Compound & Symmetry & System & Functional & Result \\
\hline
Sn2As2Te5 & P-3m1 & P-3m1 order with 14% unlike pairs & r2SCAN+rVV10 & atomic volume 29.9 A^3/atom \\
Zr2FeRh & Cmmm & - & r²SCAN & magnetization M 0.23 μB per atom \\